Task: estimate the r2SCAN result for hexagonal V2N.
Answer: formation enthalpy -1.09 eV per atom
When V2N (P-31m) is measured, the formation enthalpy is -264.5 kJ/mol (298 K).

Q: What does r2SCAN+U+rVV10 give for NaNi2AlO6 (Cmcm, No. 63)?
A: The formation enthalpy is -1.62 eV per atom.

Task: estimate the r2SCAN result for Cu3Ga (Fm-3m, No. 225).
Answer: formation enthalpy -0.09 eV per atom

Task: estimate the r2SCAN result for CaSn2P2 (R-3m, No. 166).
Answer: formation enthalpy -0.59 eV per atom

Task: estimate the r2SCAN result for BaTiW29Al4Ge2B32 (Cm, No. 8).
Answer: formation enthalpy -0.39 eV per atom

Task: estimate the r2SCAN+rVV10 result for LaBi2 (Cmce).
Answer: formation enthalpy -0.88 eV per atom

Q: What does r2SCAN give for ordered GaAs0.25P0.75 (P-43m, No. 215)?
A: The formation enthalpy is -0.50 eV per atom.

Q: What does r2SCAN give for Cr2NbO3 (P4/mmm, No. 123)?
A: The formation enthalpy is -1.88 eV per atom.

Q: What does r2SCAN give for Ni9Si2As (P-3m1)?
A: The formation enthalpy is -0.33 eV per atom.

Task: estimate the r2SCAN result for HfNbO4 (P2_1/c, No. 14) (ISPIN = 1).
Answer: formation enthalpy -3.27 eV per atom

Task: estimate the HSEsol result for KCu15Ga16Te32 (P1, No. 1) (ISPIN = 1).
Answer: formation enthalpy -0.40 eV per atom

Q: What does HSEsol give for BaH2 (Fm-3m, No. 225)?
A: The formation enthalpy is -0.58 eV per atom.
In experiments on BaH2 (Pnma), the formation enthalpy is -0.59 eV/atom (298 K).